Simulation summary

Task: estimate the r²SCAN result for NbTa2AsSb2 (space group Amm2, #38).
Answer: average volume per atom 19.9 Å³/atom

Q: What does HSE give for Ti4Si3GeSe4 (space group I-42m, #121)?
A: The calculated energy gap is 0.00 eV.

Task: estimate the GLLB-SC result for CaO2 (space group Cmcm, #63) (under biaxial strain of -3% in the (001) plane).
Answer: calculated Eg (direct) 5.759 eV

Task: estimate the optPBE-vdW result for Cs6OTeS (space group P3m1, #156).
Answer: GH 6.65 GPa, isotropic Young's modulus in the Voigt–Reuss–Hill (VRH) scheme 17.36 GPa, ω_max(Γ) of the simulation cell 224.3 1/cm, Poisson's ratio (Hill) 0.306, polycrystalline P-wave velocity 2.322 km/s and transverse elastic wave velocity in the polycrystal 1.228 km/s

Task: estimate the PET-OMat-S (machine-learned potential) result for SrTiF5 (space group C2/c) (at 4.5 GPa).
Answer: average volume per atom 14.8 Å³/atom

Task: estimate the PET-OMAD-S (machine-learned potential) result for Ag3BaGe (space group I4mm, #107) (fixed BaAg3Pb cell) (remark: without LO-TO splitting).
Answer: highest-frequency Γ mode without LO–TO splitting 142 1/cm

Q: What does r²SCAN give for ZrLiSe2 (space group P-3m1, #164) (uniaxial [0001] strain of +1.5%)?
A: The average volume per atom is 20.4 Å³/atom.

Task: estimate the DD-PBE0+SOC result for Rb2LiAlF6 (space group P-3m1).
Answer: calculated Eg (direct) 13.10 eV

Task: estimate the GGA-PBEsol result for NiCu2Pt3Nb6 (space group C2/m, #12).
Answer: polycrystalline P-wave velocity 5.257 km/s, transverse elastic wave velocity in the polycrystal 2.659 km/s and Debye temperature ΘD from the average sound velocity 359.0 K

Q: What does GGA-PBEsol give for HfCr5Ga2 (space group P-4m2)?
A: The elastic constant C33 is 343.3 GPa, the elastic constant C44 is 69.49 GPa, the Poisson's ratio (Hill) is 0.291, the polycrystalline P-wave velocity is 5.805 km/s, the transverse elastic wave velocity in the polycrystal is 3.150 km/s and the Debye temperature ΘD from the average sound velocity is 445.6 K.

Task: estimate the rVV10 result for HgHCl (space group P1, #1) (remark: without LO-TO splitting).
Answer: highest-frequency Γ mode without LO–TO splitting 4267 1/cm

Task: estimate the HSE result for Si3GeSn2 (space group P3m1) (-0.75% biaxial strain in the (0001) plane).
Answer: calculated Eg (direct) 0.551 eV, strain energy per atom 1.553 meV atom⁻¹ and mean biaxial stress (tension positive) -1.284 GPa

Task: estimate the r²SCAN result for ordered Zn0.5Cd0.5Se (space group P4/mmm, #123).
Answer: minimum optical phonon frequency ω_min at the Γ point (imaginary modes negative) -72.53 1/cm

Q: What does r²SCAN give for BiLi4K2Sb (space group Pmm2, #25) (uniaxial [001] strain of -1.5%) (remark: without LO-TO splitting)?
A: The highest-frequency Γ mode without LO–TO splitting is 392 1/cm.

Task: estimate the r²SCAN result for RuNiAgAl2 (space group I4mm) (+2.25% biaxial strain in the (001) plane, other dimensions held).
Answer: resistivity ρ at 300 K 12.2 micro-ohm cm

Task: estimate the PET-OMat-S (machine-learned potential) result for Pt3V2 (space group I4/mmm, #139) (remark: without LO-TO splitting).
Answer: highest-frequency Γ mode without LO–TO splitting 285 1/cm

Task: estimate the HSE result for EuP2O4I (space group P4/mmm).
Answer: DOS near EF (about ±0.2 eV) 0.224 states/eV per atom, spin polarization near the Fermi level 36.54 % and largest local spin magnetic moment μ_spin 5.984 μ_B

Task: estimate the rev-vdW-DF2 result for rocksalt ZrC (uniaxial [111] strain of +1%).
Answer: DOS near EF (about ±0.2 eV) 0.151 states/eV per atom, mean Fermi velocity ⟨vF⟩ 5.473 10⁵ m/s, strain energy per atom 1.557 meV atom⁻¹ and uniaxial stress σ (positive in tension) 3.853 GPa

Q: What does GGA-PBEsol give for V2HfB6 (space group P6/mmm, #191)?
A: The bulk modulus is 279 GPa.

Task: estimate the AM05 result for NaHSe (space group P21/m, #11).
Answer: minimum optical phonon frequency ω_min at the Γ point (imaginary modes negative) 56.87 1/cm

Task: estimate the r2SCAN+SOC result for Ga2AuPt3Mg4 (space group C2, #5).
Answer: average volume per atom 17.7 Å³/atom

Task: estimate the DFT-LDA result for 1T-VSe2 (under biaxial strain of +0.8% in the (0001) plane).
Answer: average volume per atom 18.7 Å³/atom

Q: What does r²SCAN give for ordered Sn0.25Si0.25Ge0.5 (space group Pmn21, #31)?
A: The ω_max(Γ) of the simulation cell is 387.9 1/cm and the enthalpy of mixing ΔH_mix from the Pmn21 end members SnGe3 and SnSi3 is 4.824 meV atom⁻¹.

Q: What does AFQMC give for CaO3 (space group Aea2, #41)?
A: The cohesive energy (E_coh) is 4.053 eV per atom.

Q: What does HSE give for SnMgP2 (space group I-42d, #122)?
A: The volumetric mass density is 3.413 g cm⁻³, the average distance from each atom to its closest neighbor is 2.522 Å, the lattice parameter a is 5.895 Å, the c lattice constant is 11.48 Å and the mean nearest-neighbour (NN) distance of magnesium for a coordination number of 4 is 2.547 Å.

Task: estimate the TM result for löllingite (FeAs2).
Answer: calculated energy gap 0.39 eV
In experiments on it, the band gap is 0.2 eV (marcasite).

Q: What does r²SCAN give for SnLa2SrO6 (space group R-3, #148) (uniaxial [11-20] strain of -1.5%)?
A: The minimum optical phonon frequency ω_min at the Γ point (imaginary modes negative) is 105.2 1/cm, the average electronic part of the relative permittivity is 4.024 and the directionally averaged long-wavelength refractive index is 2.006.

Q: What does GGA-PBEsol give for TiHfCu2Ge4 (space group P4mm)?
A: The DOS near EF (about ±0.2 eV) is 0.451 states/eV per atom, the GH is 80.45 GPa, the isotropic Young's modulus in the Voigt–Reuss–Hill (VRH) scheme is 200.7 GPa, the elastic constant C11 is 221.5 GPa, the elastic constant C12 is 94.75 GPa and the elastic constant C13 is 90.49 GPa.

Task: estimate the TASK result for InPdZrLi (space group F-43m, #216).
Answer: reciprocal of the direction-averaged inverse hole effective mass 0.572 m_e

Task: estimate the GGA-PBEsol result for CoRu5 (space group P4/mmm, #123) (remark: doubtful).
Answer: magnetization M 0.00 μB/atom

Task: estimate the r²SCAN result for MoTiCN (space group R-3m, #166).
Answer: volumetric mass density 7.056 g cm⁻³, average distance from each atom to its closest neighbor 2.146 Å, lattice parameter a 3.023 Å, c lattice constant 30.31 Å and ⟨dNN⟩ (Mo site, 6-fold coordination) 2.173 Å

Task: estimate the MACE-MPA-0 (machine-learned potential) result for Hg3BeTeS3 (space group R3m, #160).
Answer: average volume per atom 25.6 Å³/atom